Calculated properties

formula	case	functional	remark	result
reaction Ru(EtCp)2* + H* → Ru(EtCp)* + EtCpH* on Ru(10-15)	EtCpH: 1-ethylcyclopentadiene	harmonic transition-state theory on r2SCAN+rVV10//rev-vdW-DF2	the same calculation in rev-vdW-DF2 missed its lab check on barriers; the saddle is only one stage's, and another may be higher; DFT didn't follow the whole path	log10 of the forward reaction rate per site in s⁻¹ at unit coverages and 200 °C -3.0; log10 of the forward reaction rate per site in s⁻¹ at unit coverages and 300 °C -0.3; log10 of the forward reaction rate per site in s⁻¹ at unit coverages and 400 °C 1.5; common logarithm of the rate constant of the back reaction in s⁻¹ per site, at 300 °C and unit coverages -15.1
H2* + F* → HF* + H* on Mo(110) predosed to 10.7 F per nm²	1.12 nm² surface supercell	harmonic transition-state theory on r2SCAN+rVV10//rev-vdW-DF2	the same calculation in rev-vdW-DF2 missed its lab check on clean surfaces' barriers; an adsorbed state may be short-lived; the layer rearranges into a higher form than its reference, and a lower one may exist; the layer has a lower arrangement that the search missed	log10 of the forward reaction rate per site in s⁻¹ at unit coverages and 200 °C 2.5; log10 of the forward reaction rate per site in s⁻¹ at unit coverages and 300 °C 4.3; log10 of the forward reaction rate per site in s⁻¹ at unit coverages and 400 °C 5.6